First-principles data

[r2SCAN] an extra Ta atom in amorphous Ta40W35Si25, relaxed from the largest voids, mean over sites (remark: not checked against measurements; a learned potential made the glass; the glass settled further at some sites; an estimate, as the glass settled further at some sites): dissolution energy relative to bulk Ta = 1.24 eV
[r²SCAN+rVV10 on rescaled r²SCAN geometries] ruthenium dioxide (RuO2) in P4_2/mnm, B_i center, most stable site, B next to 4 O, B taken from α-rhombohedral B (remark: not checked against measurements; run without spin, though r2SCAN would give the crystal moments): solution energy without ZPE correction = -2.01 eV